formula & space group & system & method & remark & defect formation energy [eV] \\
\hline
Ti2C & Fd-3m & neutral H interstitial, 24-atom cell, C-rich & LDA & doubtful: it includes the strain energy of another functional's geometry & -1.39 \\
ordered K$_2$NaAlAs$_{1.5}$P$_{0.5}$ & P1, #1 & neutral arsenic antisite on the aluminum site, pure-element reservoirs, 24-atom supercell & PBEsol & doubtful: it includes the strain energy of another functional's geometry & 1.74 \\
ordered Ge$_{0.25}$Si$_{0.75}$ & P3m1, #156 & neutral germanium vacancy (site 4 of 4), 48-atom host supercell, Si-rich regime & PBE & doubtful: it includes the strain energy of another functional's geometry & 3.11 \\
Al$_3$SbP$_2$ & Cc, #9 & neutral antimony vacancy, pure-element reservoirs, 36-atom supercell & r2SCAN & - & 3.69 \\
ordered Na$_{0.5}$Li$_{0.5}$TaO$_3$ & R3, #146 & neutral lithium antisite on the sodium site, pure-element reservoirs, 40-atom supercell & PET-OMat-S (machine-learned potential) & - & -0.23 \\
ordered ScGa$_{0.5}$Al$_{0.5}$O$_3$ & Cm, #8 & neutral hydrogen in an interstitial position, pure-element reservoirs, 30-atom supercell & LDA & doubtful: it includes the strain energy of another functional's geometry & 0.97 \\
low quartz (SiO$_2$) & - & neutral silicon vacancy, 27-atom host supercell, O-rich regime & PBEsol & - & 7.69 \\
vacancy-ordered double perovskite PdCs$_2$I$_6$ & - & neutral cesium vacancy, pure-element reservoirs, 36-atom supercell & PBEsol & - & 4.05 \\